CoNi<sub>3</sub>Si<sub>4</sub> [#31] by r²SCAN+rVV10 -> N(E) within ~0.4 eV of E<sub>F</sub> 0.264 states/eV per atom
(1 0 0)-oriented AsIn<sub>3</sub>P<sub>2</sub> surface [#44], 8.4 Å film by CHGNet 0.3.0 (machine-learned potential) -> surface energy γ 0.17 J/m²
NTiZr [#31] by DFT (PBE) -> lowest zone-centre optic mode frequency (negative when imaginary) 58.28 cm⁻¹
GeSb<sub>2</sub>SeTe<sub>3</sub> [#160], nanosheet, 1 layer by hybrid DFT (HSE06) (remark: doubtful) -> E<sub>vac</sub> − E<sub>VBM</sub> 4.67 eV
(0 0 1)-oriented cesium triiodide surface [#62], 5.2 Å film by DFT (PBEsol) -> E<sub>vac</sub> − E<sub>VBM</sub> 6.02 eV
manganese trichloride [#153], nanosheet, 2 layers by hybrid DFT (HSE06) (remark: not the ground state) -> largest on-site spin moment 3.724 μ_B
NbS<sub>2</sub>Se<sub>2</sub>W [#8], nanosheet, 1 layer by PBE+D3(BJ) -> cleaving energy 0.63 J/m²
2H-molybdenum disulphide, arsenic dopant on a sulfur site (As<sub>S</sub>), under +2% of biaxial strain in the (0001) plane, 25% As by PBE+D3(BJ) -> unit cell dimension a 3.211 Å, mean dopant-site bond length (CN = 3) 2.603 Å, relative change in volume per atom 0.003 %